Simulation summary

amorphous SiO2 with 4.1 OH per nm², etch step (*O)3SiF + FNO(g) → (*O)2SiF2 + *ONO (FNO breaking the Si-O back bond), at the Si that starts bonded to F at 1.58, O at 1.60, O at 1.61 and O at 1.63 Å, whose 1.60 Å bond breaks, 1.45 nm² cell by RPBE//r2SCAN+rVV10 (remark: r2SCAN+rVV10 missed its lab check on barriers; a lower path may exist; one patch of a glass that a learned potential made; one site of one small amorphous model; the reference surface relaxed to a lower form; the surface is metastable, as it has a lower form) -> reaction barrier measured from the adsorbed initial state 0.60 eV, barrier height relative to the separated reactants 0.64 eV, activation energy of the reverse reaction 0.04 eV, E$_{a}$,overall (largest value of later-state energy minus earlier-state energy) 0.64 eV
clean strained Si(001)-(2×1), ε$_{∥}$ = +3.0%, reaction SiH2Cl2(g) → SiH2Cl* + Cl* (dissociative adsorption; the two halves go to facing atoms of two dimer rows) at whichever two nearby dimer atoms give the lowest path (bare Si and bare Si), slab model with a 2.51 nm² lateral cell by HSE06-D3(BJ)//r2SCAN+rVV10 (remark: r2SCAN+rVV10 missed its lab check on barriers; a bare dimer is flat rather than buckled in some state; a barrierless path may exist; its electronic state is in doubt; on this stretched face a flat dimer may be lower; the surface has already gained unpaired spins) -> activation energy with respect to the adsorbed reactant 0.04 eV, overall kinetic barrier (largest cumulative energy climb between any state and a later one) 0.04 eV